Computed values

* amorphous In-Ga-Zn-O (In:Ga:Zn = 4:2:3), 12 O atoms (those within 4 Å of the defect) at an O vacancy holding one H (charge -1; as H on metal; the missing O was bonded to 1 In, 1 Ga and 2 Zn; nearest metals Ga at 1.7 Å, Zn at 2.1 Å, In at 2.5 Å, Zn at 2.9 Å and Zn at 3.5 Å): r2SCAN meta-GGA (remark: not checked against measurements; a learned potential made the glass; it may ionize in a larger cell; metals trap two of the electrons, and in HSE06 such forms are almost never as stable as charge +1; without the cell's charged background, about 0.2 eV higher per unit of positive charge) mean initial-state O 1s binding-energy shift (relative to the same atoms without the defect) 0.07 eV
* Ru(CH3) adsorbed on Ru(0001): rev-vdW-DF2 (remark: this method missed its lab check) formation energy (against Ru(s), CH4(g) and H2(g)) 1.41 eV
* organosilica glass (SiCOH) with Si:CH3 = 3:2 (model composition Si27C18O45H54), one H2 molecule: transition-state theory on r2SCAN+rVV10 (remark: not checked against measurements; the glass is a bond-switching model; uncertain by an order of magnitude or more; a real film may be far more permeable; in some cells the top is approximate, as no saddle converged) log10 of the permeability in mol/(m s Pa) (dilute gas, 25 °C, median over 5 cells) -14.5, log10 of the permeability in mol/(m s Pa) (dilute gas, 200 °C, median over 5 cells) -13.8, log10 of the permeability in mol/(m s Pa) (dilute gas, 400 °C, median over 5 cells) -13.3
* amorphous InGaZnO4 of low density (5.24 g/cm³), In atom (bonded to 5 O; to 4 O without the defect; 3.27 Å from the defect) at an O vacancy holding one H (charge +1; as H on metal; the missing O was bonded to 1 In, 1 Ga and 1 Zn; nearest metals Ga at 1.5 Å, Zn at 2.4 Å, In at 3.3 Å, Zn at 3.4 Å and Zn at 3.4 Å): r2SCAN meta-GGA (remark: such values missed their lab check, which had only other elements; a learned potential made the glass) quadrupole coupling C_Q of ¹¹⁵In 261 MHz, field-gradient asymmetry η 0.53
* rutile TiO2 with 1 Ti replaced by La and 1 interstitial lithium in a supercell of 8 formula units, stress-free P1 phase, most stable arrangement tested, ideal rutile frame with a ≤ b, single-domain state at fixed strain and 0 K: DFT-LDA (remark: the same calculation in r2SCAN+rVV10 missed its lab check; the rutile cell is partly reconstructed; the cell is polar, so this may be a frozen ferroelectric's response; undoped rutile TiO2 comes out much too soft) permittivity between fields of ±1 MV/cm (along c) 51.8, polarization induced by 1 MV/cm (along c, in the stiffer sense) 4.30 μC/cm², energy density stored at 1 MV/cm (along c, in the stiffer sense) 2.12 J/cm³, polarization induced by 1 MV/cm (along c, in the softer sense) 4.69 μC/cm², energy density stored at 1 MV/cm (along c, in the softer sense) 2.38 J/cm³
* silicon-I, interstitial Au atom, defects of charge +1 at 1 × 10²⁰ cm⁻³, no scattering by free electrons or holes: PBEsol (partly with r2SCAN force constants) + T-matrix and Boltzmann transport (remark: the same calculation in r2SCAN missed its lab check on dopants that give free carriers; from a small supercell, whose images affect the defect strongly; rough, as an atom is too loosely held to be harmonic) lattice thermal conductivity at 300 K (free paths limited by boundaries to 20 nm) 10.8 W/(m K), lattice thermal conductivity at 300 K (free paths limited by boundaries to 100 nm) 18.5 W/(m K), lattice thermal conductivity at 300 K (free paths limited by boundaries to 1000 nm) 25.4 W/(m K)
* gaseous Zr(GeH3)Cl3, name: trichloro(germyl)zirconium: B2GP-PLYP-D3(BJ)//ωB97X-D3(BJ) (remark: not checked against measurements) vertical ionization energy 9.51 eV, adiabatic ionization energy 8.82 eV, vertical electron affinity 1.28 eV, adiabatic electron affinity 1.74 eV, anion vertical detachment energy 2.15 eV
* bare Si0.5Ge0.5(100) slab whose surface dimers are buckled with p(2×2) periodicity, SiH4 adsorbed, 1.22 nm² of surface per supercell: transition-state theory on rev-vdW-DF2//r2SCAN+rVV10 (remark: not checked against measurements; one random arrangement of the alloy) Arrhenius activation energy of molecular desorption (250 °C) 0.25 eV, log10 of the rate constant of molecular desorption in s⁻¹ (150 °C) 11.8, log10 of the rate constant of molecular desorption in s⁻¹ (250 °C) 12.4, log10 of the rate constant of molecular desorption in s⁻¹ (350 °C) 12.8, log10 of the rate constant of molecular desorption in s⁻¹ (450 °C) 13.0
* amorphous indium-zinc oxide (1:1 In:Zn), O atom (bonded to 4 In at 2.08 to 2.49 Å), quenched structure 1, no defects: LAK on r2SCAN geometries (remark: such values missed their lab check; a learned potential made the glass) quadrupole coupling C_Q of ¹⁷O 2.42 MHz
* amorphous In-Ga-Zn-O (In:Ga:Zn = 1:1:4), Zn atom (bonded to 4 O; 3.22 Å from the defect) at interstitial H (charge -1; as H on metal; nearest metals Zn at 1.7 Å, In at 1.8 Å, Zn at 2.6 Å, Ga at 3.2 Å and Zn at 3.2 Å): r2SCAN meta-GGA (remark: not checked against measurements; a learned potential made the glass; usually not the lowest form at this charge; without the cell's charged background, about 0.2 eV higher per unit of positive charge; with the core hole its sign may differ) initial-state Zn 1s binding-energy shift (relative to its element's mean in the defect-free film) -0.10 eV, initial-state Zn 1s binding-energy shift (relative to the same atom without the defect) -0.13 eV
* SiI3OH* on tetragonal MoSi2(110) (Mo/Si termination): detailed balance with unit sticking on r2SCAN+rVV10//rev-vdW-DF2 (remark: the same calculation in rev-vdW-DF2 missed its lab check on binding energies) log10 of the desorption rate constant in s⁻¹ (200 °C) -12.1, log10 of the desorption rate constant in s⁻¹ (300 °C) -6.9, log10 of the desorption rate constant in s⁻¹ (400 °C) -3.3
* tetragonal SrTiO3(001) (clean, SrO-terminated), etch step *Sr + *OH + HBr(g) → *Sr-Br + H2O(g) (HBr turning OH into H2O, with its Br going to Sr; once the site has reacted with 1 HBr), periodic surface cell, 1.21 nm² in area: RPBE//r2SCAN+rVV10 (remark: not checked against measurements; a barrierless path may exist; a higher saddle may lie on the way; no saddle was found) activation barrier (from the start of the path) 0.60 eV
* the gas-phase dissociation HNMe2 → CH2NHMe + H, parent molecule: dimethylamine: CCSD(T)//ωB97X-D3(BJ) (remark: not checked against measurements) bond dissociation energy at 0 K 3.92 eV
* isolated Nb⁰–Ta⁰ atom pair, lowest electronic state found, relative to the separated-atom limit: scalar-relativistic r2SCAN (remark: not checked against measurements) interaction energy (0.35 Å apart) 10045.1 eV, interaction energy (0.4 Å apart) 6886.7 eV, interaction energy (0.45 Å apart) 4830.2 eV, interaction energy (0.5 Å apart) 3402.6 eV, interaction energy (0.6 Å apart) 1782.4 eV, interaction energy (0.7 Å apart) 1010.4 eV
* adsorbed layer of CHC on Si-terminated NiSi2(111), slab area 1.15 × 10⁻¹⁴ cm² per cell: optB88-vdW//rev-vdW-DF2 (remark: not checked against measurements; the surface itself rearranges) mean formation energy per adsorbate (6.1 per nm², against CH4(g) and H2(g)) 3.41 eV, mean formation energy per adsorbate (7.8 per nm², against CH4(g) and H2(g)) 3.49 eV, mean formation energy per adsorbate (8.7 per nm², against CH4(g) and H2(g)) 3.56 eV, mean formation energy per adsorbate (13.0 per nm², against CH4(g) and H2(g)) 3.79 eV
* W(CO)6/monoclinic ZrO2(-111) adsorption system, bare surface, molecular adsorbate, areal density 0.75 nm⁻²: ωB97M-V//r2SCAN+rVV10 (remark: not checked against measurements) adsorption energy (negative if bound) -1.39 eV